Simulation summary

We ran BEEF-vdW (VASP) on O/Ru(1 ML)/Pt(111) (24 L O2 dosed at 350 K) and found that its differential adsorption energy of atomic oxygen at the coverage reached is -2.13 eV and its mean adsorption energy of oxygen is -2.53 eV.
We ran the mean of r2SCAN and BEEF-vdW on O/Pt(111) after exposure to 30 L of O2 at 700 K (remark: a saddle wasn't confirmed) and found that its differential adsorption energy of atomic oxygen at the coverage reached is -1.08 eV and its mean adsorption energy of oxygen is -1.08 eV.
When O/Rh(111) after exposure to 5 L of O2 at 300 K is calculated with BEEF-vdW (VASP, hop ceiling: 5), the differential adsorption energy of atomic oxygen at the coverage reached is -1.69 eV and the mean adsorption energy of oxygen is -1.75 eV.
We ran the mean of r2SCAN and BEEF-vdW on oxygen on a monolayer of Pd on Ru(0001), after 1000 L of O2 at 550 K and found that its differential adsorption energy of atomic oxygen at the coverage reached is -0.765 eV and its mean adsorption energy of oxygen is -0.759 eV.
When O/Rh(1 ML)/Ir(111) (30 L O2 dosed at 400 K) is calculated with PET-MAD (a learned potential), the differential adsorption energy of atomic oxygen at the coverage reached is -1.63 eV and the mean adsorption energy of oxygen is -2.44 eV.
We ran PET-MAD (a learned potential) on O/Mo(110) after exposure to 300 L of O2 at 200 K and found that its differential adsorption energy of atomic oxygen at the coverage reached is -4.18 eV and its mean adsorption energy of oxygen is -4.63 eV.
We ran the mean of r2SCAN and BEEF-vdW on oxygen on Ru(0001) at +2% strain, after 300 L of O2 at 600 K and found that its differential adsorption energy of atomic oxygen at the coverage reached is -1.63 eV and its mean adsorption energy of oxygen is -2.37 eV.
When O/Zr(0001) after exposure to 30 L of O2 at 400 K is calculated with PET-MAD (a learned potential), the differential adsorption energy of atomic oxygen at the coverage reached is -6.46 eV and the mean adsorption energy of oxygen is -6.82 eV.
We ran PET-MAD (a learned potential) on O/Pt(1 ML)/Ir(111) (3 L O2 dosed at 350 K) and found that its differential adsorption energy of atomic oxygen at the coverage reached is -1.02 eV and its mean adsorption energy of oxygen is -1.39 eV.
We ran the mean of r2SCAN and BEEF-vdW on oxygen on V(110), after 1000 L of O2 at 250 K (remark: a bulk oxide is more stable) and found that its differential adsorption energy of atomic oxygen at the coverage reached is -2.47 eV and its mean adsorption energy of oxygen is -4.30 eV.
When oxygen on W(110), after 1 L of O2 at 350 K is calculated with the mean of r2SCAN and BEEF-vdW, the differential adsorption energy of atomic oxygen at the coverage reached is -4.15 eV and the mean adsorption energy of oxygen is -4.11 eV.
When O/Pd(1 ML)/Au(111) (3 L O2 dosed at 350 K) is calculated with BEEF-vdW (VASP), the differential adsorption energy of atomic oxygen at the coverage reached is -1.19 eV and the mean adsorption energy of oxygen is -1.17 eV.
We ran the mean of r2SCAN and BEEF-vdW on O/Au(111) after exposure to 30 L of O2 at 400 K (remark: a saddle wasn't confirmed) and found that its differential adsorption energy of atomic oxygen at the coverage reached is -0.059 eV and its mean adsorption energy of oxygen is -0.114 eV.